Calculated properties

crystal & system & functional & remark & result \\
\hline
O vacancy with added OH near the interface of SiO2 on Si0.75Ge0.25(001) strained to Si & located in Si₀.₇₅Ge₀.₂₅, interface 1 at a distance of 0.3 Å & HSE06 & one site in one model; one charge is only metastable; a lower structure may be missing; this method missed its lab check & energy of the +1/-1 transition level relative to the valence-band edge of Si₀.₇₅Ge₀.₂₅ 1.09 eV \\
Si vacancy near the heterointerface of Si₀.₇₅Ge₀.₂₅ coherently grown on Si(001) & located in Si₀.₇₅Ge₀.₂₅, interface 1 at a distance of 3.4 Å & HSE06 & one site in one model; one charge is only metastable; a nearby site is lower; a lower state of another sort isn't counted; this method missed its lab check & energy of the +1/0 transition level relative to the valence-band edge of Si₀.₇₅Ge₀.₂₅ -0.20 eV \\